{"compound": "LaPd5", "space_group": "F-43m", "method": "PBEsol", "bulk elastic modulus [GPa]": 145}
{"compound": "In2Y2La2O", "space_group": "I4/mmm", "method": "HISS", "bulk elastic modulus [GPa]": 65}
{"compound": "ZrTaAg8", "space_group": "C2/m", "method": "PBEsol", "bulk elastic modulus [GPa]": 132}
{"compound": "Cd2SeTe", "space_group": "P3m1", "method": "PBEsol", "bulk elastic modulus [GPa]": 46}
{"compound": "AlB5N3P3", "space_group": "Cm", "method": "PET-OMAD-S (machine-learned potential)", "bulk elastic modulus [GPa]": 178}
{"compound": "Mn4Sb2AsP", "space_group": "P-3m1", "method": "PBEsol", "bulk elastic modulus [GPa]": 102}
{"compound": "ordered Ni2Si0.5Ge0.5", "space_group": "Pmn2_1", "method": "PBEsol", "bulk elastic modulus [GPa]": 205}
{"compound": "Al2Hg2FeMn3", "space_group": "Fmmm", "method": "PBEsol", "bulk elastic modulus [GPa]": 126}
{"compound": "TaRh5", "space_group": "Cmmm", "method": "HSE06", "bulk elastic modulus [GPa]": 285}
{"compound": "In2SrO4", "space_group": "R-3m", "method": "rev-vdW-DF2", "bulk elastic modulus [GPa]": 102}
{"compound": "KHCl2", "space_group": "R-3m", "system": "on the lattice of KHBr2", "method": "r2SCAN", "bulk elastic modulus [GPa]": 4}
{"compound": "Al3HgIr4", "space_group": "P4/mmm", "method": "MACE-MPA-0 (machine-learned potential)", "remark": "doubtful: it relaxed to a cell whose proportions differ from the given one's by over 8%", "bulk elastic modulus [GPa]": 246}
{"compound": "CaBe2Ge2-type Co2UP2", "method": "r2SCAN", "bulk elastic modulus [GPa]": 188}
{"compound": "Al3GaInY2Sb7", "space_group": "Cm", "method": "PET-OMat-S+D3(BJ) (machine-learned potential)", "bulk elastic modulus [GPa]": 40}
{"compound": "Co2RhIrMo4", "space_group": "P4/mmm", "method": "PBEsol", "bulk elastic modulus [GPa]": 298}
{"compound": "Ta5Rh4Co", "space_group": "P4/mmm", "method": "PET-OMat-S (machine-learned potential)", "bulk elastic modulus [GPa]": 222}
{"compound": "V2C", "space_group": "P-3m1", "method": "r2SCAN", "bulk elastic modulus [GPa]": 238}
{"compound": "Pd4W", "space_group": "I4/m", "method": "PBEsol", "bulk elastic modulus [GPa]": 245}
{"compound": "Mg2AsBiO6", "space_group": "R3", "system": "using the Mg2ScBiO6 cell parameters", "method": "PBEsol", "bulk elastic modulus [GPa]": 134}
{"compound": "MoSrAsO2", "space_group": "P4/mmm", "method": "PET-OMAD-S (machine-learned potential)", "bulk elastic modulus [GPa]": 140}
{"compound": "W3Si2", "space_group": "P4/mbm", "system": "using the Nb3Si2 cell parameters", "method": "HSE06", "bulk elastic modulus [GPa]": 172}
{"compound": "FeLuC2", "space_group": "P4/nmm", "method": "PBEsol", "bulk elastic modulus [GPa]": 207}
{"compound": "Ag3Mo4", "space_group": "Fmmm", "method": "MACE-MPA-0 (machine-learned potential)", "bulk elastic modulus [GPa]": 174}
{"compound": "GaAlLi2Se4", "space_group": "I-4", "method": "PET-OMAD-S (machine-learned potential)", "bulk elastic modulus [GPa]": 38}
{"compound": "FeRh2Al3", "space_group": "P4/mmm", "method": "PET-OMat-S (machine-learned potential)", "bulk elastic modulus [GPa]": 183}
{"compound": "GaPtNb", "space_group": "P-62m", "method": "PET-OMAD-S (machine-learned potential)", "bulk elastic modulus [GPa]": 190}
{"compound": "Mo4Nb", "space_group": "I4/m", "method": "PET-OMat-S (machine-learned potential)", "bulk elastic modulus [GPa]": 234}
{"compound": "Ag2NiAl4", "space_group": "R-3m", "method": "HSE06", "bulk elastic modulus [GPa]": 109}
{"compound": "Ni5Pt7", "space_group": "Pmm2", "method": "MEAM (force field)", "bulk elastic modulus [GPa]": 236}
{"compound": "MnCu5Al", "space_group": "P4/mmm", "method": "r2SCAN", "remark": "not the ground state", "bulk elastic modulus [GPa]": 118}
{"compound": "CdAl2O4", "space_group": "Imma", "system": "on the lattice of CdFe2O4", "method": "HSE03", "bulk elastic modulus [GPa]": 124}
{"compound": "Sc2Se2Te", "space_group": "R3m", "method": "optPBE-vdW", "bulk elastic modulus [GPa]": 29}